First-principles data

## CsO3 [P21/c]
r²SCAN+U with independent particles and r²SCAN+U's gap results
spread of the absorption onset energy E_onset between polarisations: 0.02 eV
high-frequency dielectric constant ε∞ in the independent-particle approximation: 2.91
absorption coefficient at 589 nm: 0.00 per μm
photovoltaic efficiency limit for an absorber thickness of 50 nm: 4.0 %

## NiAsO3 [P1]
HSE06 results
HSE06 maximum zone-center phonon frequency without the non-analytical term correction: 880 cm⁻¹
Raman scattering efficiency of the strongest peak above 50 cm⁻¹ (HSE06): 68.9 10⁻⁹ per cm and steradian
HSE06 Raman efficiency summed over all non-longitudinal modes above 50 cm⁻¹: 500.6 10⁻⁹ per cm and steradian
area of the most intense Raman band as a percentage of the total spectral area (HSE06): 14 %
wavenumber of the most intense Raman band calculated with HSE06: 863 cm⁻¹

## Mg3Fe8Cd [R3m], (02-21) facet
r2SCAN results
surface energy per unit area: 1.70 J m-2

## Li3BS3 [Pnma]
HSE06+D3 results
net magnetization: 0.00 μB/atom